DFT results

Formula; Symmetry; Case; Theory; Result
Sc6Ru5In; Immm; 99Ru Mössbauer spectrum; r²SCAN; average Mössbauer isomer shift (IS) referenced to ruthenium metal -0.13 mm/s
K₂Ba₃Cu₂Sb₂S₁₀; #12; -; r²SCAN+rVV10; "shear modulus 15.9 GPa; Young's modulus E 41.3 GPa; ν 0.30; ρ_calc 4.12 g cm⁻³; bulk modulus 34.1 GPa; Ranganathan–Ostoja-Starzewski anisotropy index 0.26"
KLiHgS2; I-4m2; -; r²SCAN; "ab-plane hole mass 2.4 m_e; hole mass parallel to the c-axis 0.32 m_e"
ordered Sc₂Mg₀.₅Zn₀.₅Rh; #166; -; r²SCAN; "imaginary dielectric function ε_2 (interband only) at 3 eV 12; imaginary dielectric function ε_2 (interband only) at 5 eV 7.8"
Y₃CoAl₃Ge₂; #189; -; r²SCAN; "450 nm reflectance 50 %; 550 nm reflectance 51 %; 633 nm reflectance 49 %; 650 nm reflectance 49 %"
RbNiIO₆; #149; -; r²SCAN; energy separation between the two highest valence bands 0.22 eV
HfZrTiNi₂Pd₂As₄; #6; -; r²SCAN; "occupation n_5d per Hf atom 3.0; barycentre of the filled part of the Hf 5d band referenced to the Fermi energy -3.16 eV; occupation n_4d per Zr atom 3.2; barycentre of the filled part of the Zr 4d band referenced to the Fermi energy -2.99 eV; occupation n_3d per Ti atom 2.9; barycentre of the filled part of the Ti 3d band referenced to the Fermi energy -2.33 eV"
PuBr₅Cl; #8; -; r²SCAN+rVV10; average volume per atom 33.8 A^3/atom